First-principles data

Task: estimate the DFT (PBE) result for Zr$_{5}$Pb$_{3}$C (P6$_{3}$/mcm).
Answer: ΔE$_{f}$ -0.44 eV per atom

Task: estimate the DFT (r2SCAN) result for SrNbS$_{2}$ (C2/c).
Answer: net magnetization 0.00 μB/atom

Q: What does DFT (r2SCAN) give for Na$_{2}$Ba$_{2}$La$_{4}$O$_{9}$ (R$\bar{3}$m)?
A: The mass density is 5.81 g/cm³, the energy relative to competing phases is 45 meV per atom and the cohesion energy is 5.85 eV per atom.

Q: What does r2SCAN+rVV10 give for Hf(SeO$_{3}$)$_{2}$ (C2/m)?
A: The mean atomic volume is 16.0 Å³/atom.

Q: What does r2SCAN+rVV10 give for Y$_{2}$SnSe$_{5}$ (P2$_{1}$/m)?
A: The mean atomic volume is 24.8 Å³/atom.

Q: What does DFT (r2SCAN) give for TiPd2 (I4/mmm)?
A: The net magnetization is 0.00 μB/atom.

Q: What does r2SCAN+rVV10 give for wolframite-type GaTaO$_{4}$?
A: The net magnetization is 0.00 μB/atom.

Task: estimate the DFT (r2SCAN) result for half-Heusler ScPtSb (F-43m).
Answer: Bader charge on Pt -1.59 e